Calculated properties

| Compound | Space group | Theory | Computed bandgap energy [eV] |
|---|---|---|---|
| Tl7Sb6S13 | R-3 | DFT-r2SCAN | 0.0 |
| ScCsCl4 | P-62m | r2SCAN+rVV10 | 3.8 |
| BaSb2O4 | C2/c | DFT-HSE06 | 2.9 |
| Si2As2H | Pbam | DFT-HSE06 | 2.2 |
| Al2SiCN2 | Cmc2_1 | DFT-HSE06 | 4.5 |
| SrIF | P4/nmm | DFT-HSE06 | 5.4 |
| La6N5F3 | R-3m | DFT-HSE06 | 1.4 |
| LuZrNi2P2 | P63/mmc | DFT-r2SCAN | 0.0 |
| MnKP | P4/nmm | DFT-HSE06 | 2.1 |
| FeB-type ThSi | - | DFT-r2SCAN | 0.0 |
| HfPbCa3O6 | R-3c | DD-r2SCANH with spin-orbit coupling | 4.0 |
| Mn2La2SiO7 | P-42_1m | DFT-HSE06 | 4.0 |
| CuF3 | R-3c | DFT-HSE06 | 3.6 |
| InCuCs2Cl6 | P-6m2 | DFT-HSE06 | 1.4 |
| CrSeI | P6_3mc | r2SCAN+rVV10 | 0.5 |
| Al2CuNaTe4 | I-42m | HSEsol | 1.7 |